Simulation summary

* vanadium hafnium niobium carbide VHf2NbC4 (C2/m, no. 12): MACE-MPA-0 (machine-learned potential) (remark: without LO-TO splitting) highest zone-center phonon frequency 690 cm-1
* intermetallic IrNi3 (P4/mmm, no. 123): PET-OMat-S (machine-learned potential) (remark: without LO-TO splitting) highest zone-center phonon frequency 262 cm-1
* AlFrPo2 (C2/c, no. 15): PET-MAD-S 1.6 (machine-learned potential) (remark: doubtful: it relaxed to a cell whose proportions differ from the given one's by over 8%; without LO-TO splitting) highest zone-center phonon frequency 321 cm-1
* intermetallic Ti3Co2Au3 (P-62m, no. 189): EAM (force field) (remark: without LO-TO splitting) highest zone-center phonon frequency 283 cm-1